Calculated properties

formula; theory; shortest nearest-neighbour distance across the interface [Å]; dipole potential step across the interface [eV]
WC(11-20) on SrCO3(100); r2SCAN+rVV10; 2.09; 1.73
ZrMo2(110) on MgTe2O5(001); r2SCAN+rVV10; 1.96; 0.757
Fm-3m Ag(111) on I41/amd TiO2(101); r2SCAN+rVV10; 2.29; -0.530
Fm-3m NbN(100) on C2/m HgCdO2(010); r2SCAN+rVV10; 1.73; -1.05